Simulation summary

ZnGaON in Pmc21 by r2SCAN => elastic constant (C44) 47.8 GPa, elastic constant (C55) 60.2 GPa, elastic constant (C66) 67.1 GPa